Calculated properties

gaseous NbCl5(C2H4)⁻, doublet, anion of: pentachloro(ethylene)niobium / ωB97X-D3(BJ) / highest Hirshfeld spin population on one Cl atom 0.07 / Hirshfeld spin population on the ethylene ligand 0.04